Calculated properties

compound & system & theory & remark & shortest Zr–O bond length [Å] & max. Zr-O bond distance [Å] & r(Zr_surf–F_ads) [Å] \\
\hline
bare monoclinic ZrO2(-111) & surface Zr atom (bonded to 6 O, and to F of the adsorbate; 1.2 Å below the adsorbate-free surface's top heavy atom) beside reacted F2 (split into 2 × F (on Zr)), coverage 0.75 per nm² & r2SCAN+rVV10 & other products may be lower & 1.99 & 2.68 & 2.15 \\